First-principles data

monoclinic HfO₂, Mo atom occupying a Hf lattice site, total magnetic moment 1 μB for q = +1 and 2 μB for q = 0; DD-r2SCAN; trap level E_t − E_v (0/+): 2.87 eV; trap depth E_c − E_t (0/+): 3.71 eV
α-Si₃N₄ (P31c), Na atom occupying a Si lattice site, Wyckoff 6c, CN = 4 (N), d_avg = 1.74 Å; HSE (remark: the host's gap may be too narrow); trap level E_t − E_v (-/0): 1.16 eV; trap depth E_c − E_t (-/0): 4.97 eV; trap level E_t − E_v (3-/-): 3.25 eV; trap depth E_c − E_t (3-/-): 2.89 eV
4H-SiC, N interstitial, ground-state configuration in each charge state; r²SCAN (remark: not checked against measurements); trap level E_t − E_v (-/0): 1.68 eV; pressure dependence of the (0/-1) level above E_V, d(E_T − E_V)/dP: -4 meV/GPa; ∂(E_CBM − ε(0/-1))/∂P: 6 meV/GPa